DFT results

Formula; Symmetry; Case; Functional; Remark; Result
hexagonal Hf2 S1; P6_3/mmc; +2.4% uniaxial strain along [11-20]; r2SCAN; -; "density of states N(E) averaged over approximately EF ± 0.2 eV 0.394 states/eV per atom; energy difference ΔE with respect to the unstrained lattice 5.385 meV/atom; uniaxial stress (tension positive) 3.635 GPa"
orthorhombic Ag4 Ca1 P2; Cmmm; +1.6% biaxial strain in the (001) plane, other dimensions held; HSE06; without LO-TO splitting; highest Γ-point phonon frequency 389 cm-1